a cubic NdPt₂ (100)/orthorhombic Ba₃P₄ (110) Schottky contact was studied in r2SCAN+rVV10 with HSE06 band edges (remark: this method failed a lab check: a barrier's change between two metals on one substrate; 4f levels left out), where its electron barrier equals 0.24 eV and its hole barrier equals 0.83 eV.

Within r2SCAN+rVV10 with HSE06 band edges, an orthorhombic ZrSi₂ (001)/tetragonal SnO₂ (101) Schottky contact (remark: this method failed a lab check: a barrier's change between two metals on one substrate) is found to have an electron barrier of 0.03 eV and a hole barrier of 2.83 eV.

the diamond (100)/GdB₆ interface was studied in r2SCAN with HSE06 band edges (remark: this method failed its lab check; 4f levels left out), where its electron barrier equals 4.54 eV and its hole barrier equals 0.76 eV.

Within r2SCAN+rVV10 with HSE06 band edges, a TiN (001)/Sr-terminated SrHfO₃ (101) stack is found to have an electron barrier of 0.99 eV.

Os(0001) on Si3N4(0001) (α-silicon nitride structure) was studied in r2SCAN+rVV10 with HSE06 band edges, where its electron barrier equals 3.54 eV.

a Re (0001)/CaCO₃ (10−14) stack was studied in r2SCAN+rVV10 with HSE06 band edges, where its electron barrier equals 3.04 eV.

Within r2SCAN with HSE06 band edges, the BeTe (110)/Nb interface (remark: this method failed a lab check: a barrier's change between two contacts on one III–V crystal; this method failed a lab check: a barrier's change between two nitrides or other such compounds on Si or Ge) is found to have an electron barrier of 1.27 eV and a hole barrier of 1.14 eV.

Within r2SCAN+rVV10 with HSE06 band edges, a CuAu (101)/MgSiN₂ (100) stack is found to have an electron barrier of 3.53 eV.

Within r2SCAN with HSE06 band edges, the ZnO (0001)/HfGe₂ interface (remark: this method failed its lab check) is found to have an electron barrier of -0.75 eV and a hole barrier of 3.25 eV.

Within r2SCAN with HSE06 band edges, the 4H-SiC (000-1)/ZrOs interface (remark: this method failed its lab check) is found to have an electron barrier of 1.72 eV and a hole barrier of 1.42 eV.

Within r2SCAN+rVV10 with HSE06 band edges, a monoclinic Ni₃Sn₄ (001)/cubic ZnGa₂O₄ (100) Schottky contact (remark: this method failed a lab check: a barrier's change between two metals on one substrate) is found to have an electron barrier of 0.98 eV and a hole barrier of 3.44 eV.

the Si (110)/ZrSi₂ interface, with segregated Mg was studied in r2SCAN with HSE06 band edges (remark: this method failed its lab check), where its electron barrier equals 0.40 eV and its hole barrier equals 0.72 eV.